Simulation summary

formula	system	method	remark	result
P in-diffusion at Si-terminated ZrSi2(021)	axes c < a < b, 1.6 P atoms/nm², from its most stable site on the surface to that up to 2.58 Å deep	r2SCAN+rVV10 + harmonic transition-state theory on rescaled rev-vdW-DF2 geometries and vibrations	not checked against measurements; rough, as the saddle is mainly a motion of other atoms; the saddle leads to a state with a displaced host atom	log₁₀ k (T = 200 °C, k in s⁻¹) -33.0; log₁₀ k (T = 300 °C, k in s⁻¹) -25.1; log₁₀ k (T = 400 °C, k in s⁻¹) -19.5
step Ru(chd)(CO)3* → Ru(cyclo[CH2CHCHCHCHCH])(CO)3* + H* on an Ru(10-15) slab carrying 5.9 preadsorbed NH per nm²	1.69 nm² cell, chd: 1,3-cyclohexadiene	harmonic transition-state theory on r2SCAN+rVV10//rev-vdW-DF2	the same calculation in rev-vdW-DF2 missed its lab check on clean surfaces' barriers; the layer rearranges into a higher form than its reference, and a lower one may exist; an adsorbed state may be short-lived; the search may have missed a lower arrangement of the layer; DFT didn't follow the whole path; may be too fast, as any rise to the separated fragments isn't counted	log10 k_fwd (s⁻¹) at 200 °C 0.0; log10 k_fwd (s⁻¹) at 300 °C 2.3; log10 k_fwd (s⁻¹) at 400 °C 4.0
HfO2/SiO2/Si(110)	interstitial H (charge -1; 0.3 Å into the amorphous HfO2 from the SiO2/HfO2 interface nearest the channel's lower face; nearest its centre are H at 0.0 Å, Hf at 1.8 Å and O at 2.3 Å) in a stack	PBEsol on HSE06 geometries	atoms' shifts narrowly missed their lab check; one small model of the interface	defect-induced Hf 4f BE shift in the initial-state approximation (one atom, 1.8 Å from the defect center) -0.83 eV; defect-induced O 1s BE shift in the initial-state approximation (one atom, 2.3 Å from the defect center) -0.91 eV; defect-induced O 1s BE shift in the initial-state approximation (one atom, 2.4 Å from the defect center) -0.36 eV; initial-state O 1s core-level shift (CLS) in binding energy due to the defect for a single atom at 2.6 Å from its centre (lower in value of 2 inequivalent sites there) -0.38 eV; defect-induced initial-state O 1s binding-energy shift for one atom 2.6 Å from the defect center (higher-valued of 2 site types at that distance) -0.29 eV; defect-induced Si 2p BE shift in the initial-state approximation (one atom, 2.6 Å from the defect center) -0.34 eV
tetragonal GeO2	aluminum–aluminum complex (Al_{Ge}–Al_{Ge}), charge 0, spin 1, about Cs symmetry, nucleus: O with 2 Ge at 1.85 to 1.89 Å and 1 Al at 1.89 Å, 2.67 Å from the atom with the most spin, mean of 2 alike	HSE06	-	oxygen-17 hyperfine interaction tensor eigenvalue closest to zero -0.27 MHz; ¹⁷O principal hyperfine coupling constant (middle by magnitude) 1.70 MHz; largest-magnitude principal value of the ¹⁷O hyperfine tensor -6.92 MHz; core-polarization contribution to the ¹⁷O isotropic hyperfine coupling constant 2.65 MHz